compound  space group  theory  hole-band spin splitting [meV]  valence-band spin-splitting strength α_v [eV Å]  conduction band spin-splitting energy [meV]  spin-splitting parameter α of the conduction band [eV Å]
C7H5FN2S  P21/c, no. 14  r2SCAN + SOC  0.00  0.00  0.00  0.00
orthorhombic inverse perovskite Ca3SiO  Pnma, no. 62  r2SCAN + SOC  0.00  0.00  0.00  0.00
C9H10AsNO4  P-1, no. 2  r2SCAN + SOC  0.00  0.00  0.00  0.00
Ba2As2O5  P21/c  r2SCAN + SOC  0.00  0.00  0.00  0.00
silver(I) selenide  Pnma, no. 62  r2SCAN + SOC  0.00  0.00  0.00  0.00
C19H11NO3  P-1  r2SCAN + SOC  0.00  0.00  0.00  0.00
Tl2CeO2F2  I4/mmm  r2SCAN + SOC  0.00  0.00  0.00  0.00
C18H6Ag2N14  P21/c, no. 14  r2SCAN + SOC  0.00  0.00  0.00  0.00
ditellurium bromide  Pnma, no. 62  r2SCAN + SOC  0.00  0.00  0.00  0.00
Pb9O4Br10  P4/n, no. 85  r2SCAN + SOC  0.00  0.00  0.00  0.00
CsCaBiO3  P21/m, no. 11  r2SCAN + SOC  0.00  0.00  0.00  0.00
SrSc2F8  C2/m, no. 12  r2SCAN + SOC  0.00  0.00  0.00  0.00
Cs2OsO2Br4  I4/mmm, no. 139  r2SCAN + SOC  0.00  0.00  0.00  0.00
Cu2HfTe3  C2/m  r2SCAN + SOC  0.00  0.00  0.00  0.00
PbAlO(AsO4)  C2/c  r2SCAN + SOC  0.00  0.00  0.00  0.00
C10H8N2OS2  P-1, no. 2  r2SCAN + SOC  0.00  0.00  0.00  0.00
PbSnS3  Pnma, no. 62  r2SCAN + SOC  0.00  0.00  0.00  0.00
RbAgO  I4/mmm, no. 139  r2SCAN + SOC  0.00  0.00  0.00  0.00
CsNa3Hg4F12  Im-3, no. 204  r2SCAN + SOC  0.00  0.00  0.00  0.00
Na2HPO4·H2O  P-1, no. 2  r2SCAN + SOC  0.00  0.00  0.00  0.00
C2H6ClNO4S2  P21/c, no. 14  r2SCAN + SOC  0.00  0.00  0.00  0.00
C2H3CuN4  P21/c, no. 14  r2SCAN + SOC  0.00  0.00  0.00  0.00
Tl2Hg3S4  C2/c, no. 15  r2SCAN + SOC  0.00  0.00  0.00  0.00
RbNaWS4  P21/m  r2SCAN + SOC  0.00  0.00  0.00  0.00